First-principles data

Crystal; Symmetry; System; Method; Remark; Result
NbW2Si6; Fmmm; -2% uniaxial strain along [001]; DFT (PBE); -; N(E) within ~0.2 eV of EF 0.268 states/eV per atom
orthorhombic CuGaAl; Fmmm, #69; +3% biaxial strain in the (001) plane; DFT (PBEsol); -; "N(E) within ~0.2 eV of EF 0.352 states/eV per atom; strain energy 13.40 meV/atom; average in-plane stress (tensile positive) 4.157 GPa"
trigonal NbHf2C2N; P3m1, #156; -; DFT (PBEsol); -; "N(E) within ~0.2 eV of EF 0.263 states/eV per atom; intraband plasma frequency ωp (isotropic average) 4.832 eV; basal-plane Drude plasma energy ħω_p 5.182 eV; free-carrier plasma energy in the c direction 4.042 eV; (ρλ)_avg over directions 13.72 10⁻¹⁶ Ω m²; (ρλ)_ab 12.09 10⁻¹⁶ Ω m²"
hexagonal ReB2; P63/mmc; -; DFT (PBEsol); -; N(E) within ~0.2 eV of EF 0.212 states/eV per atom
cubic CoSi; Fm-3m, #225; -; DFT (PBE); -; "N(E) within ~0.2 eV of EF 0.759 states/eV per atom; total-energy difference E − E_P213 708.2 meV/atom"
monoclinic IrPdGeSi; Pm, #6; +2.4% biaxial strain in the (100) plane, other dimensions held; DFT-LDA; -; "N(E) within ~0.2 eV of EF 0.171 states/eV per atom; average in-plane stress (tensile positive) 8.714 GPa"
tetragonal Ag6ZnIn; P4/mmm, #123; -; DFT (PBEsol); doubtful: the k-mesh, or the interpolation on it, may be too coarse; N(E) within ~0.2 eV of EF 0.302 states/eV per atom
WC-type NbN; P-6m2; -; revPBE; -; N(E) within ~0.2 eV of EF 0.115 states/eV per atom
orthorhombic WCrO6; Pmm2, #25; on the lattice of WMoO6; r2SCAN meta-GGA; doubtful; N(E) within ~0.2 eV of EF 0.187 states/eV per atom
orthorhombic NbSi2O6; C222, #21; -; RPBE; -; N(E) within ~0.2 eV of EF 0.347 states/eV per atom
tetragonal Fe4CoPt3; I4/mmm, #139; +2.4% biaxial strain in the (001) plane; DFT-LDA; -; "N(E) within ~0.2 eV of EF 0.946 states/eV per atom; electron spin polarization in an energy window around EF -54.26 %; maximum spin magnetic moment on a single atom 2.807 μ_B"
hexagonal ZrNiAl; P-62m, #189; -; WC; -; N(E) within ~0.2 eV of EF 0.518 states/eV per atom